{"compound": "Fe₂CuGe₂(2 1 1) surface", "space_group": "Pmma", "method": "DFT (r2SCAN)", "surface energy per unit area [J m⁻²]": 1.51}